DFT results

| crystal | symmetry | system | functional | remark | result |
|---|---|---|---|---|---|
| TaNbMoP3 | Amm2, no. 38 | neutral Mo(Ta) center, 30-atom cell, chemical potentials of the pure elements | PBEsol | - | formation energy 0.64 eV |
| AlBiS2(11-20) slab | R-3m, no. 166 | 7.0 Å thick layer | rev-vdW-DF2 | - | calculated band-gap energy 0.32 eV |
| Ti3Rh2NiGaAl2 | Amm2, no. 38 | - | optB86b-vdW | doubtful: the average over energy may be far from the value at the Fermi level itself, and can even change the other way | density of states within about 0.4 eV of the Fermi energy 0.575 states/eV per atom |
| Y2Ni4AlSi3 | P-4m2, no. 115 | neutral v(Si) center (4-fold site), 30-atom supercell | r2SCAN | - | density of states within about 0.4 eV of the Fermi energy 0.640 states/eV per atom |
| Y8FeGa2 | C2/m | (110) surface, 9.5 Å film | HSE06 | - | calculated band-gap energy 0.00 eV |
| Mn2FeAl3(110) slab | P4/mmm, no. 123 | 8.0 Å thick layer | PBEsol | - | average nearest-neighbor distance 2.493 Å; film thickness (nucleus to nucleus) 6.365 Å; minimum distance between any two atoms 2.447 Å |
| Y4Ni3RuGa | Cm, no. 8 | - | HSE06 | doubtful: it includes the strain energy of another functional's geometry | ΔEf -0.51 eV/atom |
| AuInSb(110) slab | F-43m, no. 216 | 9.4 Å thick layer | LDA | doubtful | density of states within about 0.2 eV of the Fermi energy 0.554 states/eV per atom |
| IrNiCu4(110) slab | P4/mmm, no. 123 | 9.2 Å thick layer | HSE06 | doubtful: it includes the strain energy of another functional's geometry | specific surface energy 1.92 J/m2 |
| HPbSeBr | C2/m | neutral H interstitial, 24-atom cell, from the pure elements | r2SCAN+rVV10 | - | formation energy 1.10 eV |
| MoReS3Se | Cm, no. 8 | neutral Mo(Re) center (next to 6 S), 24-atom supercell | r2SCAN+rVV10+SOC | doubtful: the average over energy may be far from the value at the Fermi level itself, and can even change the other way | density of states within about 0.4 eV of the Fermi energy 0.410 states/eV per atom |
| Ga3N2P | Imm2 | (100) surface, 8.5 Å film | r2SCAN | - | electron affinity 3.85 eV |